Calculated properties

Crystal & System & Method & Remark & Closest bonding distance of adsorbate O to surface Ti [angstrom] \\
\hline
RuO4 adsorbed on TiN(111), with a full layer of O in the places of the next N, and H on one O in three & coverage 1.08 per nm², intact & rev-vdW-DF2 & partly dissociated, with a bond stretched by over 18%; an idealized termination; a bond of the surface opens & 1.78 \\